First-principles data

Within r2SCAN+rVV10, Ag on the Cd site (AgCd) in cadmoselite (CdSe) is found to have a r<sub>min</sub>(Ag–Se), charge state q = 0 of 2.59 angstrom and an Ag dopant offset from the lattice site at q = 0 of 0.02 angstrom.
Ag_W in free-standing monolayer 2H-WSe<sub>2</sub> was studied in HSE (remark: such sites, shapes and spins missed their lab check), where its separation between the Ag atom and its closest neighbour, Se, for q = -2 equals 2.57 angstrom and its Bader (QTAIM) charge of the Ag atom, q = -2 equals 0.34 e.